[r2SCAN+D4] BiBr3 in Cmcm: net magnetic moment μ = 0.00 μB per atom
[DFT (PBE)] KTiI3 in Cmcm: net magnetic moment μ = 0.00 μB per atom